DFT results

Task: estimate the HSE06 result for a Ni_Si center in zinc-blende Ge₀.₅Si₀.₅ (F4̄3m) (remark: unreliable, as a larger cell changes the relaxation energy greatly; this method missed its lab check on levels).
Answer: mean phonon energy (electron capture at charge 0) 28 meV

Task: estimate the DD-RSH-CAM result for interstitial W in zinc-blende BP (F-43m) (remark: a lower state may be missing; unreliable, as a larger cell changes the relaxation energy greatly; this method missed its lab check on levels).
Answer: mean phonon energy (electron capture at charge +1) 29 meV

Q: What does r2SCAN with HSE06 band edges give for a Nᵢ center in diamond cubic elemental silicon (Fd3̄m) (remark: a lower state may be missing; unreliable, as a larger cell changes the relaxation energy greatly)?
A: The mean phonon energy (electron capture at charge +1) is 24 meV.